At the vdW-DF-C09 level, AgBaInP2 (110) in C2/m (film 8.1 angstroms in thickness) shows an electron affinity χ of 2.37 eV.
According to r²SCAN+SOC, Nb5Sn (100) in Cmmm (film 6.9 angstroms in thickness) has a density of states N(E) averaged over approximately E_F ± 0.2 eV of 1.025 states/eV per atom.
At the HSE level, Ag2Ga3La3Ni in P-62m shows an enthalpy of formation of -0.50 eV atom⁻¹.
At the GGA-PBEsol level, Au3Cu7 (100) in C2/m (film 6.6 angstroms in thickness) shows a surface formation energy of 1.61 J m⁻².
According to r²SCAN+rVV10, InMg5Pt6 (001) in Immm (film 18.8 angstroms in thickness) (remark: doubtful: it includes the strain energy of another functional's geometry) has a surface formation energy of 1.85 J m⁻².
At the LAK level, La3PSb5Y3 in P1 shows a density of states N(E) averaged over approximately E_F ± 0.4 eV of 0.122 states/eV per atom.
According to r²SCAN, BaCaNSbZn in P2_1/m has a conduction-band effective mass of 0.79 m0.
At the HSE level, Hf2N4NbZr (100) in I-4m2 (film 6.7 angstroms in thickness) shows a work function of 2.05 eV.
At the GGA-PBEsol level, BiIrSc in F-43m shows a bulk modulus K of 120 GPa.
At the GGA-PBEsol level, Mo substituting for Ti in NiAs-type TiSe in P63/mmc (1 in 18) shows a density of states N(E) averaged over approximately E_F ± 0.4 eV of 0.632 states/eV per atom.
According to MACE-MPA-0 (machine-learned potential), a neutral B-on-Ga antisite defect (BGa) in Al2As4BGa in Pmm2 (64-atom simulation cell, with respect to the elemental phases) has a formation energy of 1.61 eV.
According to mBEEF, O2RbTm in R-3m has a magnetic moment per atom of 0.50 μ_B/atom.
At the HSE level, the (110) surface of Y3CTe in Cmcm (14.6 Å film) shows a calculated energy gap of 0.00 eV.
According to HSE06+D3, a sheet of CdI2 in P-3m1 (4 layers) has an average distance from each atom to its closest neighbor of 3.001 Å, a thickness t measured between outermost atomic centres of 24.43 Å and a mean interlayer distance of 7.004 Å.
According to SevenNet-l3i5 (machine-learned potential), Cl substituting for Se (ClSe) (next to 1 Ge, 3 Li and 2 Zr) in GeLi2Se4Zr in P2/m (1 out of 16) has an energy of substitution of -0.53 eV.
According to HSE, Te substituting for Sb in Ga3PAsSb in P21 (1 in 8) (remark: doubtful) has an energy of substitution of 0.62 eV.